DFT results

Q: What does r²SCAN give for C4SiTi6 (Cmcm)?
A: The enthalpy of formation is -0.95 eV atom⁻¹.

Task: estimate the r²SCAN result for Li2Nb3O10Sr2 (001) (I4/mmm).
Answer: E_surf 0.83 J/m2

Task: estimate the r²SCAN result for beta-cadmium uranate.
Answer: net magnetization 0.00 μB/atom

Measurements on Ge3Ru2 (Pbcn) find a band gap of 0.52 eV (orthorhombic, resistivity vs temperature).
Task: estimate the LDA result for low-temperature Ge3Ru2.
Answer: calculated band gap 0.40 eV

Q: What does r²SCAN give for CoPaZr (Fddd)?
A: The cell volume per atom is 19.0 Å³/atom.

In the lab, MnGeN2 (Pna21) shows an ordered moment of 3.5 μB (for Mn, 298 K).
Task: estimate the r2SCANh result for wurtzite-derived manganese germanium nitride.
Answer: maximum atomic magnetic moment μ_max 3.97 μB, saturation magnetic polarisation J_s 0.00 T and energy gain of the FM state over the most stable alternative spin configuration -176 meV per magnetic atom

Task: estimate the B3LYP result for cubic PbZrO3 (Pm-3m).
Answer: net magnetization 0.00 μB/atom

Task: estimate the r²SCAN result for the (001) surface of Ba2TaO4 (I4/mmm).
Answer: vacuum work function 2.63 eV